formula	system	functional	remark	result
amorphous MoO$_{3}$ with 4.1 OH/nm² (model of the native oxide on Mo)	reaction [C4H12NSi]* + Ru(tmm)(CO)3 → [C4H12NSi]Ru(tmm)(CO)2* + CO (Ru(tmm)(CO)3 = tricarbonyl(trimethylenemethane)ruthenium) at a full inhibitor layer of bis(dimethylamino)dimethylsilane (bound by SiMe2(NMe2)2 + H* → SiC4H12N* + C2H7N; 2.0 per nm²), less one molecule per cell,, in-plane cell area 1.46 nm², pressure of the gas 10 Pa	transition-state theory on rev-vdW-DF2//r2SCAN+rVV10	not checked against measurements; from a constrained structure, not a true saddle; its electronic state is in doubt; one patch of a glass that a learned potential made; with estimated vibrations	lg(r$_{net}$ / s⁻¹) per site, competing pathways excluded, T = 150 °C -15.2; lg(r$_{net}$ / s⁻¹) per site, competing pathways excluded, T = 250 °C -12.6; lg(r$_{net}$ / s⁻¹) per site, competing pathways excluded, T = 350 °C -10.8
clean TiN (100) facet	reaction [C5HF6O2]* + Mo(CO)6 → [C5HF6O2]Mo(CO)5* + CO at a full inhibitor layer of hexafluoroacetylacetone (enol) (bound by Hhfac → C5HO2F6* + ½ H2; 2.8 per nm²), in-plane cell area 1.78 nm², pressure of the gas 10 Pa	transition-state theory on optB88-vdW//r2SCAN+rVV10	not checked against measurements; from a constrained structure, not a true saddle; its electronic state is in doubt; with estimated vibrations	Arrhenius E$_{a}$ of the reaction from the adsorbed state at 250 °C 4.97 eV; decadic logarithm of the rate coefficient in s⁻¹ for reaction out of the adsorbed state at 250 °C -37.3
non-crystalline SiO$_{2}$ with 4.1 surface OH groups per square nanometer	reaction [C8H18O3P]* + Ru(tmm)(CO)3 → [C8H18O3P]Ru(tmm)(CO)2* + CO (Ru(tmm)(CO)3 = tricarbonyl(trimethylenemethane)ruthenium) at a full inhibitor layer of octylphosphonic acid (bound by OctPO3H2 + OH* → PC8H18O3* + H2O; 4.1 per nm²), in-plane cell area 1.45 nm², pressure of the gas 10 Pa	transition-state theory on rev-vdW-DF2//r2SCAN+rVV10	not checked against measurements; from a constrained structure, not a true saddle; one patch of a glass that a learned potential made; the slab has a lower form; with estimated vibrations	Arrhenius E$_{a}$ of the reaction from the adsorbed state at 250 °C 4.44 eV; decadic logarithm of the rate coefficient in s⁻¹ for reaction out of the adsorbed state at 250 °C -30.9; log10 of the reactive sticking probability at 250 °C -44.7
bare Ru(0001) surface relative to amorphous InGaZnO$_{4}$ with 6.9 OH nm⁻²	initial uptake of tricarbonyl(2,3-dimethylbutadiene)ruthenium with no inhibitor, precursor pressure of 10 Pa	transition-state theory on rev-vdW-DF2//r2SCAN+rVV10 (no better than guessing on published processes)	this method missed its lab check on sticking probabilities; first steps on ideal surfaces, not a film's selectivity; one patch of a glass that a learned potential made; the limits are for a further step that takes 1 s or no time; the slab has a lower form; this approach missed its lab check on selectivity; uptake on Ru(0001) may be too high	lower bound on log10(r$_{uptake}$ on Ru(0001) / r$_{uptake}$ on InGaZnO$_{4}$) at 150 °C 9.4; lower bound on log10(r$_{uptake}$ on Ru(0001) / r$_{uptake}$ on InGaZnO$_{4}$) at 250 °C 8.8; lower bound on log10(r$_{uptake}$ on Ru(0001) / r$_{uptake}$ on InGaZnO$_{4}$) at 350 °C 8.4; upper bound of log_10(r_Ru(0001)/r_InGaZnO$_{4}$), r = uptake rate, at 150 °C 14.6; upper bound of log_10(r_Ru(0001)/r_InGaZnO$_{4}$), r = uptake rate, at 250 °C 13.1; upper bound of log_10(r_Ru(0001)/r_InGaZnO$_{4}$), r = uptake rate, at 350 °C 11.8
bare Cu(111)	reaction HfCp(OMe)3 → Hf(C5H5)(OMe)2* + OMe* (HfCp(OMe)3 = (cyclopentadienyl)trimethoxohafnium) at a full inhibitor layer of butanethiol (bound by BuSH → C4H9S* + ½ H2; 6.1 per nm²), less one molecule per cell,, 1.48 nm² cell	r2SCAN+rVV10	the inhibitors move aside, over an unknown barrier	atoms-in-molecules (AIM) charge of the reacting Cu atom at the transition state 0.19 e; atoms-in-molecules (AIM) charge of the reacting Hf atom at the transition state 2.42 e; atoms-in-molecules (AIM) charge of the reacting O atom at the transition state -1.17 e
hydroxylated m-ZrO$_{2}$(-111) with 4.5 bridging OH/nm²	reaction [C2H5O]* + MoCl5 → Cl* + [C2H5O]MoCl4 at a full inhibitor layer of ethanol (bound by EtOH + OH* → C2H5O* + H2O; 4.5 per nm²), supercell area of 1.33 nm²	HSE06-D3(BJ)//r2SCAN+rVV10	not checked against measurements; in the adsorbed product the ligand only bridges to the surface	ΔE$_{r}$ for forming the adsorbed products from the non-interacting reactants -2.37 eV
non-crystalline HfO$_{2}$ with 6.7 surface OH groups per square nanometer	reaction O-H* + MoCl5 → O-MoCl4* + HCl at a full inhibitor layer of acetylacetone (enol) (bound by Hacac + OH* → C5H7O2* + H2O; 3.3 per nm²), supercell area of 1.19 nm²	HSE06-D3(BJ)//r2SCAN+rVV10	not checked against measurements; an electron may have moved between the precursor and the surface; from a constrained structure, not a true saddle; its electronic state is in doubt; one patch of a glass that a learned potential made; the adsorbed precursor is ionized, so this holds only at about one per cell	activation barrier from the adsorbed state 0.80 eV
amorphous Si3N4 with 4.3 NH2 and 4.3 NH per nm²	reaction N-H* + Hf(NMe2)4 → N-Hf(NMe2)3* + HNMe2 (Hf(NMe2)4 = tetrakis(dimethylamido)hafnium) at a full inhibitor layer of octylphosphonic acid (bound by OctPO3H2 + NH2* → PC8H18O3* + NH3; 4.3 per nm²), 1.16 nm² cell, gas at 10 Pa	transition-state theory on ωB97M-V//r2SCAN+rVV10	not checked against measurements; from a constrained structure, not a true saddle; its edge-sharing tetrahedra may be unusually reactive; one patch of a glass that a learned potential made; other bonds change too; the slab has a lower form; with estimated vibrations	decadic logarithm of the rate coefficient in s⁻¹ for reaction out of the adsorbed state at 250 °C -108.8
bare c-TaN(100) (distorted)	H2O adsorbed on a full inhibitor layer of butylphosphonic acid (bound by BuPO3H2 → PC4H10O3* + ½ H2; 5.2 per nm²), supercell area of 1.54 nm²	transition-state theory on optB88-vdW//r2SCAN+rVV10	r2SCAN+rVV10 missed its lab check on layers' densities and losses; the ideal slab's distortion is peculiar to this cell; the reference surface relaxed to a lower form	Arrhenius activation energy for molecular desorption (250 °C) 0.03 eV; log10 of the first-order rate constant for molecular desorption in s⁻¹ at 150 °C 12.5; log10 of the first-order rate constant for molecular desorption in s⁻¹ at 250 °C 12.6; log10 of the first-order rate constant for molecular desorption in s⁻¹ at 350 °C 12.7; log10 of the first-order rate constant for molecular desorption in s⁻¹ at 450 °C 12.7
clean Rh(111)	reaction [C6H6N]* + HfCl4 → Cl* + [C6H6N]HfCl3 at a full inhibitor layer of aniline (bound by aniline → C6H6N* + ½ H2; 3.0 per nm²), in-plane cell area 0.99 nm², pressure of the gas 10 Pa	transition-state theory on r2SCAN+rVV10	not checked against measurements; from a constrained structure, not a true saddle; r2SCAN+rVV10's magnetism here may be an artefact; the separated products may be too high; with estimated vibrations	lg(r$_{net}$ / s⁻¹) per site, competing pathways excluded, T = 150 °C 4.0; lg(r$_{net}$ / s⁻¹) per site, competing pathways excluded, T = 250 °C 3.6; lg(r$_{net}$ / s⁻¹) per site, competing pathways excluded, T = 350 °C 3.7
clean W(110)	tricarbonyl(cycloheptatriene)molybdenum adsorbed on a full inhibitor layer of 3-hexyne (bound by hexyne → C6H9* + ½ H2; 3.4 per nm²), less one molecule per cell,, in-plane cell area 1.48 nm², pressure of the gas 10 Pa	transition-state theory on r2SCAN+rVV10	not checked against measurements; it binds more strongly between the inhibitors; with estimated vibrations	log10 θ$_{eq}$ of the intact molecule at 250 °C, neglecting reactions -7.7
clean Pt(111)	reaction C6H17N2Si* + H2O → SiMe2(NMe2)2 + OH* at a full inhibitor layer of bis(dimethylamino)dimethylsilane (bound by SiMe2(NMe2)2 → SiC6H17N2* + ½ H2; 1.2 per nm²), in-plane cell area 1.67 nm², pressure of the gas 10 Pa	transition-state theory on rev-vdW-DF2//r2SCAN+rVV10	r2SCAN+rVV10 missed its lab check on layers' densities and losses	Arrhenius E$_{a}$ of the reaction from the adsorbed state at 250 °C 1.60 eV; decadic logarithm of the rate coefficient in s⁻¹ for reaction out of the adsorbed state at 250 °C -4.4; decadic logarithm of the reverse reaction rate constant, k in s⁻¹, at 250 °C 5.1; Arrhenius desorption energy E$_{des}$ of the gaseous product, T = 250 °C 1.14 eV; 250 °C desorption rate constant of the gaseous product, as log10(k/s⁻¹) 10.3; log10 of the reactive sticking probability at 250 °C -15.0
clean Co(0001)	reaction Ru(tmm)(CO)3 → Ru(tmm)(CO)2* + CO* (Ru(tmm)(CO)3 = tricarbonyl(trimethylenemethane)ruthenium) at a full inhibitor layer of butylphosphonic acid (bound by BuPO3H2 → PC4H10O3* + ½ H2; 5.4 per nm²), in-plane cell area 1.47 nm², pressure of the gas 10 Pa	transition-state theory on r2SCAN+rVV10	not checked against measurements; a surface atom is drawn up, over an unknown barrier; from a constrained structure, not a true saddle; with estimated vibrations	Arrhenius E$_{a}$ of the reaction from the adsorbed state at 250 °C 3.97 eV; log10(ν / s⁻¹) of the reaction out of the adsorbed state at 250 °C 12.5; decadic logarithm of the rate coefficient in s⁻¹ for reaction out of the adsorbed state at 250 °C -25.8; log10 of the reactive sticking probability at 250 °C -41.2
non-crystalline Al$_{2}$O$_{3}$ with 7.2 surface OH groups per square nanometer	trimethylindium adsorbed on a full inhibitor layer of (dimethylamino)trimethylsilane (bound by SiMe3(NMe2) + H* → SiC3H9* + C2H7N; 2.7 per nm²), less one molecule per cell,, in-plane cell area 1.11 nm², pressure of the gas 10 Pa	transition-state theory on HSE06-D3(BJ)//r2SCAN+rVV10	not checked against measurements; one patch of a glass that a learned potential made; the slab has a lower form; with estimated vibrations	log10 θ$_{eq}$ of the intact molecule at 250 °C, neglecting reactions -2.9
Si0.5Ge0.5(100)-(2×1), with one H on each dimer atom	reaction Si-H* + GeCl4 → Si-GeCl3* + HCl, 1.22 nm² cell, gas at 10 Pa	transition-state theory on HSE06-D3(BJ)//r2SCAN+rVV10	r2SCAN+rVV10 missed its lab check on sticking probabilities; one random arrangement of the alloy; other bonds change too; with estimated vibrations	decadic logarithm of the rate coefficient in s⁻¹ for reaction out of the adsorbed state at 250 °C -2.9
wurtzite ZnO(0001) surface hydroxylated with 5.6 OH/nm² at bridging sites	(cyclopentadienyl)tris(dimethylamido)hafnium adsorbed, supercell area of 1.08 nm²	r2SCAN+rVV10	a lower, reacted state exists; includes a rearrangement of the surface; the adsorbed molecule has a nearly broken bond; the polar slab has an unscreened field	nearest-neighbour distance from the molecule's Hf to surface O 2.20 Å; nearest-neighbour distance from the molecule's N to surface Zn 2.01 Å; nearest-neighbour distance from the molecule's N to surface H 1.87 Å; Δd$_{max}$(Hf–N)/d$_{0}$ upon adsorption 22 %; net Bader charge on the adsorbed molecule 0.05 e